alpha-cristobalite SiO2 (101) surface carrying 4.9 × 10¹⁴ single silanols/cm², band of the C-H stretch of CH bonded to two O (one mode per cell) at the reacting site after the step O-HfCl3* + HCOOH → O-HfCl2(O2CH)* + HCl (earlier: HfCl4 binds at O-H and loses Cl as HCl), cell covering 1.6 square nanometres; r²SCAN+rVV10 (remark: not checked against measurements; the product may have lower forms); absolute IR intensity A per cell (E-field perpendicular to the surface): 3.1 km/mol